DFT results

the La₄Ba₂As₃N₂(101) surface (I4/mmm, no. 139) (thickness t = 9.5 Å) was studied in HISS, where its work function equals 2.25 eV. A Vac_Ga× center in GaLiI₄ (I-4, no. 82) (simulation box of 48 atoms) was studied in r2SCAN meta-GGA, where its net spin magnetization integrated over the cell equals 1 μB and its highest spin magnetic moment among all atomic sites equals 0.334 μB. Within GGA-PBEsol, Cu₂LuLaO₆ (R32, no. 155) (remark: doubtful: the cell and its end members may not have kept one structure) is found to have an energy relative to the composition-weighted average of LaCuO₃ and LuCuO₃ in their R-3c forms of 14.39 meV atom⁻¹. the RuTl₂Cl₂Br₄(110) surface (C2/m, no. 12) (thickness t = 11.3 Å) was studied in r2SCAN meta-GGA, where its mean nearest-neighbor separation equals 2.618 angstrom, its slab thickness d between the centres of the outermost atoms equals 8.881 angstrom and its shortest interatomic distance equals 2.291 angstrom.